RbAuBr3 (No. 12) | r2SCAN+rVV10 | RMS atomic displacement (Br, a axis, 298 K): 0.181 angstrom | b-axis RMS displacement of Br at 298 K: 0.185 angstrom | u_rms of Br along c at 298 K: 0.201 angstrom
RbAuH4 (No. 15) | r²SCAN | RMS atomic displacement (Rb, a axis, 298 K): 0.195 angstrom | b-axis RMS displacement of Rb at 298 K: 0.185 angstrom | u_rms of Rb along c at 298 K: 0.198 angstrom | RMS atomic displacement (Au, a axis, 298 K): 0.176 angstrom | b-axis RMS displacement of Au at 298 K: 0.177 angstrom | u_rms of Au along c at 298 K: 0.201 angstrom
PrB2O4Cl (No. 2) | r²SCAN | RMS atomic displacement (O, a axis, 298 K): 0.076 angstrom | b-axis RMS displacement of O at 298 K: 0.074 angstrom | u_rms of O along c at 298 K: 0.125 angstrom | RMS atomic displacement (Cl, a axis, 298 K): 0.141 angstrom | b-axis RMS displacement of Cl at 298 K: 0.106 angstrom | u_rms of Cl along c at 298 K: 0.096 angstrom
Mg2CoF6 (No. 146) | r2SCAN+U | u_rms of Mg along c at 298 K: 0.085 angstrom | √⟨u_⊥c²⟩ of Mg at 298 K: 0.087 angstrom | u_rms of Co along c at 298 K: 0.094 angstrom | √⟨u_⊥c²⟩ of Co at 298 K: 0.078 angstrom | u_rms of F along c at 298 K: 0.101 angstrom | √⟨u_⊥c²⟩ of F at 298 K: 0.099 angstrom